Computed values

intermetallic Ni2In3 (No. 164)
functional: PW91
density of states N(E) averaged over approximately EF ± 0.2 eV: 0.322 states/eV per atom